Q: What does HISS give for (Sn_Ga + F) near the a-SiO2/a-InGaZnO4 interface (model 2) (3.9 Å from interface 1 on the amorphous InGaZnO4 side) (remark: one site in one model; not checked against measurements)?
A: The binding energy of F relative to a free F atom (positive if bound), Fermi level at the VBM of amorphous InGaZnO4 is 0.12 eV, the dissociation energy for release of a free F atom, EF at midgap of a-InGaZnO4 is 1.89 eV and the energy required to remove the F atom to a free atom, with the Fermi level at the CBM of amorphous InGaZnO4 is 3.67 eV.

Q: What does hybrid DFT (HSE06) give for near-interface C_O plus F in an a-Al2O3/a-InGaZnO4 stack (2.8 Å from interface 1 on the amorphous InGaZnO4 side) (remark: one site in one model; includes a wider rearrangement of the stack; an unsure charge correction; not checked against measurements)?
A: The E_bind of F (isolated-atom reference, positive = stable against loss of the atom), same charge +4 with and without the atom is 3.62 eV, the binding energy of F relative to a free F atom (positive if bound), Fermi level at the VBM of amorphous InGaZnO4 is 3.62 eV, the dissociation energy for release of a free F atom, EF at midgap of a-InGaZnO4 is 3.75 eV and the energy required to remove the F atom to a free atom, with the Fermi level at the CBM of amorphous InGaZnO4 is 5.06 eV.